Simulation summary

hydroxylated cubic bixbyite In₂O₃(111) (3.4 bridging OH/nm²), surface In atom (bonded to 5 O, and to O of the adsorbate; 1.7 Å below the adsorbate-free surface's top heavy atom; one of 3 alike) beside the adsorbed product of the step OH* + MeSO3H → O3SMe* + H2O, coverage 0.56 per nm²
functional: PBEsol ΔSCF on r2SCAN+rVV10 geometries
remark: its lab check passed, but had no case like this; its calibration, in a metal, may not carry over; the product may have lower forms
In 3d5/2 binding energy (referenced to the vacuum level of the adsorbate-free surface, calibrated to one measured line): 448.55 eV

clean surface of InGaZnO₄ in the amorphous phase, surface In atom (bonded to 3 O, and to C of the adsorbate; 0.6 Å below the adsorbate-free surface's top heavy atom) beside reacted AlMe3 (split into C2H6Al (on O and Zn) and CH3 (on In)), coverage 0.86 per nm²
functional: HSE06 ΔSCF on r2SCAN+rVV10 geometries
remark: its lab check passed, but had no case like this; one small patch, and a learned potential made the glass; its calibration, in a metal, may not carry over; other products may be lower
In 3d5/2 binding energy (referenced to the vacuum level of the adsorbate-free surface, calibrated to one measured line): 450.13 eV